First-principles data

| crystal | case | functional | remark | C 1s BE (vs. E_vac of the adsorbate-free surface, one-point calibration to experiment) [eV] |
|---|---|---|---|---|
| α-cristobalite SiO2(101) with 4.9 Q³ silanols/nm² | C atom (bonded to H, 2 C and Y; one of 15 alike) of intact adsorbed YCp3, coverage 0.61 per nm² | HSE06 ΔSCF on r2SCAN+rVV10 geometries | its lab check passed, but had no case like this | 289.15 |